Simulation summary

At the r²SCAN level, Ni2B in No. 140 shows an electronic density of states near the Fermi level (within about 0.2 eV) of 0.581 states/eV per atom.